Calculated properties

InGaZnO4 in P2/m, vacancy of In, with its cations ordered, in its lowest form at each charge | HSE06 (remark: an unsure charge correction; not checked against measurements) | V_rel (q = -3, EF = VBM) 1.6 Å^3 | relaxation volume for q = -3, EF at the CBM -9.5 Å^3
monoclinic HfO2, defect pair of a C dopant on an O site and a Li interstitial (C_O–Li_i), minimum-energy configuration at every charge state | HSE06 (remark: not checked against measurements) | V_rel (q = -1, EF = VBM) 8.9 Å^3 | relaxation volume for q = -1, EF at the CBM 8.9 Å^3 | strain derivative of the defect formation energy, dE_f/dε, for biaxial tension in the (001) plane, q = -1, EF at the VBM -166 meV/% | rate of change of formation energy with axial tensile strain, stress applied along [100] only, charge -1, electron chemical potential at the valence band maximum -129 meV/%